Computed values

Compound  Symmetry  Case  Theory  Remark  Result
rhombohedral ordered Ge0.125Si0.875  No. 166  Sb_Si (next to 6 Si), 1 in 28  SCAN  -  near-Fermi-level density of states (DOS, window half-width ≈ 0.4 eV) 0.435 states/eV per atom
Pt2CuAl3  P-4m2  -  optPBE-vdW  -  near-Fermi-level density of states (DOS, window half-width ≈ 0.4 eV) 0.386 states/eV per atom
tetragonal MoTa3  No. 139  -  DFT-LDA  -  near-Fermi-level density of states (DOS, window half-width ≈ 0.4 eV) 1.085 states/eV per atom
orthorhombic RhRuMoW  No. 47  Mo_Rh (q = 0), 32-atom cell  r2SCAN meta-GGA  -  near-Fermi-level density of states (DOS, window half-width ≈ 0.4 eV) 0.782 states/eV per atom
IrCo2NiAl4  R-3m  Ge substituting for Al (next to 6 Al, 4 Co, 3 Ir and 1 Ni), 1 in 16  r2SCAN meta-GGA  -  near-Fermi-level density of states (DOS, window half-width ≈ 0.4 eV) 0.228 states/eV per atom; electron spin polarization in an energy window around E_F 25.07 %; total magnetization of the cell 7.361 Bohr magnetons; maximum local spin moment 0.957 Bohr magnetons
hexagonal GaAgSc  No. 194  -  HISS  -  near-Fermi-level density of states (DOS, window half-width ≈ 0.4 eV) 0.418 states/eV per atom
Sc4GeN3  P63/mmc  -  DFT (PBEsol)  -  near-Fermi-level density of states (DOS, window half-width ≈ 0.4 eV) 0.188 states/eV per atom
2H-VSe2  -  H_i (q = 0), 24-atom cell  rVV10  doubtful: the moment doesn't fit the electron count, so bands are partly filled on this k-mesh  near-Fermi-level density of states (DOS, window half-width ≈ 0.4 eV) 0.417 states/eV per atom; electron spin polarization in an energy window around E_F -26.08 %; total magnetization of the cell 6.269 Bohr magnetons; maximum local spin moment 0.916 Bohr magnetons
Sc2Co3Pt  R-3m  Zn substituting for Co, 16.7% Zn  DFT (PBEsol)  -  near-Fermi-level density of states (DOS, window half-width ≈ 0.4 eV) 0.973 states/eV per atom; electron spin polarization in an energy window around E_F -33.04 %; total magnetization of the cell 3.861 Bohr magnetons; maximum local spin moment 1.058 Bohr magnetons
rhombohedral YLaSeS  No. 160  Hf_Y, 1 in 7  HSE12s  -  near-Fermi-level density of states (DOS, window half-width ≈ 0.4 eV) 0.372 states/eV per atom
tetragonal Zr3HfCN3  No. 99  V_C (q = 0), 32-atom cell  r2SCAN meta-GGA  -  near-Fermi-level density of states (DOS, window half-width ≈ 0.4 eV) 0.299 states/eV per atom
tetragonal Au4Ti  No. 87  -  BEEF-vdW  doubtful: the average over energy may be far from the value at the Fermi level itself, and can even change the other way  near-Fermi-level density of states (DOS, window half-width ≈ 0.4 eV) 0.798 states/eV per atom
trigonal Sc2C  No. 164  Co_Sc, 1 in 18  r2SCAN+rVV10  -  near-Fermi-level density of states (DOS, window half-width ≈ 0.4 eV) 0.693 states/eV per atom
monoclinic Nb6O  No. 12  F_O, 1 in 4  DFT (PBEsol)  -  near-Fermi-level density of states (DOS, window half-width ≈ 0.4 eV) 0.715 states/eV per atom
Na3Pt10Si5  R32  -  r2SCAN meta-GGA  -  near-Fermi-level density of states (DOS, window half-width ≈ 0.4 eV) 0.333 states/eV per atom
monoclinic Al5Nb  No. 15  W_Nb, 1 in 6  revTPSS  doubtful: the average over energy may be far from the value at the Fermi level itself, and can even change the other way  near-Fermi-level density of states (DOS, window half-width ≈ 0.4 eV) 0.260 states/eV per atom